Simulation summary

compound & symmetry & system & theory & remark & result \\
\hline
hexagonal Sc$_2$AgTiN$_4$ & P$\bar{6}$m2, hexagonal & C replacing N (5-fold site), C doping level: 25% & WC & - & density of states within about 0.4 eV of the Fermi energy 0.366 states/eV per atom \\
monoclinic TiWAl$_2$Sn$_2$ & Cc, monoclinic & - & revTPSS & - & density of states within about 0.4 eV of the Fermi energy 0.532 states/eV per atom \\
ZrTi3Si4 & Cmc21 & - & r²SCAN & - & density of states within about 0.4 eV of the Fermi energy 0.362 states/eV per atom \\
Ti2Se2STe & P3m1 & - & DFT-LDA & - & density of states within about 0.4 eV of the Fermi energy 0.622 states/eV per atom; Ti$_2$Se$_3$Te–Ti$_2$S$_3$Te mixing energy (P3m1 endmembers as reference) 4.795 meV atom⁻¹ \\
IrAl & P3m1 & Si substituting for Al (site 2 of 4), under -3% of biaxial strain in the (0001) plane, 1 in 16 & GGA-PBE & - & density of states within about 0.4 eV of the Fermi energy 0.548 states/eV per atom \\
monoclinic SnSi$_4$C$_2$Ge$_3$ & Cm, monoclinic & - & GFN1-xTB (tight binding) & - & density of states within about 0.4 eV of the Fermi energy 0.074 states/eV per atom \\
L10 PdAu & P4/mmm & - & GGA-PBE & doubtful & density of states within about 0.4 eV of the Fermi energy 0.742 states/eV per atom; alloy formation energy referenced to the Fm$\bar{3}$m phases of palladium and gold -68.98 meV atom⁻¹ \\
In3NAsSb & P3m1 & neutral N interstitial, 24-atom cell & GGA-PBE & - & density of states within about 0.4 eV of the Fermi energy 0.256 states/eV per atom \\